DFT results

At the WC level, anhydrous copper nitroprusside (FeCuC5N6O) shows a total magnetic moment per atom of 0.07 Bohr magnetons per atom. According to PBEsol, ordered Rb0.5K0.5ClF6 (space group R-3) (under biaxial strain of +2% in the (11-20) plane, other dimensions fixed) (remark: doubtful) has a direction-averaged hole mass mh (harmonic mean) of 5.114 mₑ.